Simulation summary

scandium manganese rhodium silicide (Sc3Mn2RhSi3) [Amm2]; r2SCAN (remark: metallic, and in good metals electrons carry most of the heat); bulk-to-shear modulus ratio: 1.43; longitudinal speed of sound: 6.66 km s⁻¹; S-wave velocity VS: 4.00 km s⁻¹; Debye sound velocity vD: 4.43 km s⁻¹; characteristic Debye temperature Θ: 520 K; minimum lattice thermal conductivity: 1.3 W m⁻¹ K⁻¹
marrite (AgPbAsS3); r2SCAN; bulk-to-shear modulus ratio: 2.80; longitudinal speed of sound: 2.92 km s⁻¹; S-wave velocity VS: 1.44 km s⁻¹; Debye sound velocity vD: 1.61 km s⁻¹; characteristic Debye temperature Θ: 167 K; minimum lattice thermal conductivity: 0.39 W m⁻¹ K⁻¹
molybdenum zinc nitride (Mo3Zn3N) [Fd-3m]; r2SCAN (remark: metallic, and in good metals electrons carry most of the heat); bulk-to-shear modulus ratio: 1.88; longitudinal speed of sound: 6.55 km s⁻¹; S-wave velocity VS: 3.65 km s⁻¹; Debye sound velocity vD: 4.07 km s⁻¹; characteristic Debye temperature Θ: 519 K; minimum lattice thermal conductivity: 1.4 W m⁻¹ K⁻¹
Sc-Hf-In compound Sc4HfIn5 [P4/mmm]; r2SCAN (remark: metallic, and in good metals electrons carry most of the heat); bulk-to-shear modulus ratio: 1.66; longitudinal speed of sound: 4.49 km s⁻¹; S-wave velocity VS: 2.59 km s⁻¹; Debye sound velocity vD: 2.88 km s⁻¹; characteristic Debye temperature Θ: 306 K; minimum lattice thermal conductivity: 0.69 W m⁻¹ K⁻¹
BaSiSe3 [C2/m]; r2SCAN+rVV10; bulk-to-shear modulus ratio: 2.25; longitudinal speed of sound: 3.30 km s⁻¹; S-wave velocity VS: 1.74 km s⁻¹; Debye sound velocity vD: 1.95 km s⁻¹; characteristic Debye temperature Θ: 190 K; minimum lattice thermal conductivity: 0.41 W m⁻¹ K⁻¹
indium sulfide (In2S3) [R-3]; r2SCAN; bulk-to-shear modulus ratio: 2.31; longitudinal speed of sound: 4.53 km s⁻¹; S-wave velocity VS: 2.37 km s⁻¹; Debye sound velocity vD: 2.65 km s⁻¹; characteristic Debye temperature Θ: 277 K; minimum lattice thermal conductivity: 0.64 W m⁻¹ K⁻¹
rhombohedral Bi; r2SCAN+rVV10 (remark: metallic, and in good metals electrons carry most of the heat); bulk-to-shear modulus ratio: 2.02; longitudinal speed of sound: 2.43 km s⁻¹; S-wave velocity VS: 1.33 km s⁻¹; Debye sound velocity vD: 1.48 km s⁻¹; characteristic Debye temperature Θ: 134 K; minimum lattice thermal conductivity: 0.26 W m⁻¹ K⁻¹; vs measured: longitudinal speed of sound = 2200 m/s (polycrystal), transverse speed of sound = 1.1 km/s (293 K, isotropic solid), Debye temperature = 116 K (bulk value)
NaLiHSiB3O8 [P21/c]; r2SCAN; bulk-to-shear modulus ratio: 1.53; longitudinal speed of sound: 6.62 km s⁻¹; S-wave velocity VS: 3.91 km s⁻¹; Debye sound velocity vD: 4.33 km s⁻¹; characteristic Debye temperature Θ: 601 K; minimum lattice thermal conductivity: 1.7 W m⁻¹ K⁻¹
Ti-Rh-Al compound Ti13Rh8Al9 [R3m]; r2SCAN (remark: metallic, and in good metals electrons carry most of the heat); bulk-to-shear modulus ratio: 1.72; longitudinal speed of sound: 6.83 km s⁻¹; S-wave velocity VS: 3.91 km s⁻¹; Debye sound velocity vD: 4.35 km s⁻¹; characteristic Debye temperature Θ: 520 K; minimum lattice thermal conductivity: 1.3 W m⁻¹ K⁻¹
barium platinum silver antimonide (BaPtAgSb2) [P4/nmm]; r2SCAN+rVV10 (remark: metallic, and in good metals electrons carry most of the heat); bulk-to-shear modulus ratio: 2.32; longitudinal speed of sound: 3.69 km s⁻¹; S-wave velocity VS: 1.93 km s⁻¹; Debye sound velocity vD: 2.16 km s⁻¹; characteristic Debye temperature Θ: 220 K; minimum lattice thermal conductivity: 0.49 W m⁻¹ K⁻¹
Fe-Pd-Zn compound Fe2Pd6Zn [Fmmm]; r2SCAN (remark: metallic, and in good metals electrons carry most of the heat); bulk-to-shear modulus ratio: 3.50; longitudinal speed of sound: 4.72 km s⁻¹; S-wave velocity VS: 2.15 km s⁻¹; Debye sound velocity vD: 2.42 km s⁻¹; characteristic Debye temperature Θ: 297 K; minimum lattice thermal conductivity: 0.85 W m⁻¹ K⁻¹
Ba-Pt-Ag compound Ba4Pt3Ag [Pmm2]; r2SCAN (remark: metallic, and in good metals electrons carry most of the heat); bulk-to-shear modulus ratio: 2.49; longitudinal speed of sound: 2.73 km s⁻¹; S-wave velocity VS: 1.40 km s⁻¹; Debye sound velocity vD: 1.56 km s⁻¹; characteristic Debye temperature Θ: 148 K; minimum lattice thermal conductivity: 0.31 W m⁻¹ K⁻¹